GGA-PBEsol gives the (110) surface plane of Co2FeAl in Fm-3m (4.0 Å thick layer) a net spin moment of 1.2 μ_B/atom.